Simulation summary

According to OFR2, a ruthenium-for-iridium substitution (site 1 of 3) in tetragonal La2Ir4InGa3 (space group P-4m2) (25% Ru-doped) has a N(E) within ~0.4 eV of E_F of 0.518 states/eV per atom.

According to r2SCAN meta-GGA, tetragonal Sc2NbPt9 (space group P4/mmm) has a N(E) within ~0.4 eV of E_F of 0.382 states/eV per atom.

According to DFT-LDA, a neutral titanium-on-chromium antisite defect in cubic TiTaCr4 (space group F-43m) (simulation box of 24 atoms) has a N(E) within ~0.4 eV of E_F of 0.705 states/eV per atom.

According to HISS, a bismuth-for-niobium substitution in cubic Ti3NbN4 (space group Pm-3m) (1-in-4 replacement) has a N(E) within ~0.4 eV of E_F of 0.265 states/eV per atom.

At the r2SCAN meta-GGA level, monoclinic RbCd4P2Bi (space group C2/m) shows a N(E) within ~0.4 eV of E_F of 0.106 states/eV per atom.

At the HISS level, a chlorine-for-selenium substitution (site 1 of 2) in triclinic La6SnP2Se3 (space group P-1) (1-in-9 replacement) shows a N(E) within ~0.4 eV of E_F of 0.298 states/eV per atom.

At the HSE06 hybrid DFT level, tetragonal Ca2Au3Zn4Al (space group P-4m2) shows a N(E) within ~0.4 eV of E_F of 0.342 states/eV per atom.

At the r2SCAN meta-GGA level, a neutral missing gold atom in trigonal Pd2AuAgSn4 (space group P-3m1) (simulation box of 32 atoms) shows a N(E) within ~0.4 eV of E_F of 0.408 states/eV per atom.

At the HSE06 hybrid DFT level, a neutral calcium-on-aluminum antisite defect (5-fold site) in tetragonal Ca2MgZn4Al3 (space group P-4m2) (simulation box of 30 atoms) shows a N(E) within ~0.4 eV of E_F of 0.369 states/eV per atom.

At the MS-B86bl level, a neutral palladium-on-iron antisite defect in cubic Fe12PtPd3 (space group Im-3m) (simulation box of 32 atoms) shows a N(E) within ~0.4 eV of E_F of 0.887 states/eV per atom, a spin polarization near the Fermi level of -65.43 %, a total magnetic moment per cell of 67.7 Bohr magnetons and a maximum site-projected spin moment of 2.861 Bohr magnetons.

At the TM level, a silver-for-nickel substitution in hexagonal BaNi2Al9 (space group P6/mmm) (1-in-4 replacement) shows a N(E) within ~0.4 eV of E_F of 0.378 states/eV per atom.

According to r²SCAN+SOC, rhombohedral BaCu2In (space group R-3m) has a N(E) within ~0.4 eV of E_F of 0.502 states/eV per atom.

At the HSE06 hybrid DFT level, a gallium-for-aluminum substitution (10-fold site) in orthorhombic PdAl2 (space group Pnma) (1-in-16 replacement) shows a N(E) within ~0.4 eV of E_F of 0.171 states/eV per atom.

At the DFT (PBEsol) level, a neutral In vacancy in Zr7In (space group Fm-3m) (32-atom cell) shows a N(E) within ~0.4 eV of E_F of 1.406 states/eV per atom.

At the r²SCAN+SOC level, an arsenic-for-antimony substitution in tetragonal YGa2Sb (space group P4/mmm) (1-in-8 replacement) shows a N(E) within ~0.4 eV of E_F of 0.345 states/eV per atom.

According to DFT (PBEsol), a zirconium-for-uranium substitution in orthorhombic UFeSi (space group Pnma) (12.5% Zr-doped) has a N(E) within ~0.4 eV of E_F of 1.432 states/eV per atom, a spin polarization near the Fermi level of 3.23 %, a total magnetic moment per cell of 1.243 Bohr magnetons and a maximum site-projected spin moment of 0.246 Bohr magnetons.